DFT results

Task: estimate the r²SCAN+rVV10 result for a Cl atom (in Cl3Hf; bonded to Hf; accepting an H bond from O) of reacted HfCl4 (split into Cl3Hf (on O and Y) and Cl (on Y)) on hydroxylated bixbyite Y2O3(111), with 3.1 bridging OH per nm² (coverage 0.52 per nm²) (remark: other products may be lower).
Answer: chlorine–hafnium bond length 2.48 Å, H···A contact length of the accepted hydrogen bond (D = O) 2.33 Å and height z (z = 0 at the top heavy atom of the adsorbate-free surface) 2.1 Å